Calculated properties

Q: What does DFT-HSE06 give for ScGaAlN3 [I4mm] (biaxial ε_∥ = +3%, (110) plane)?
A: The calculated electronic band gap is 2.02 eV.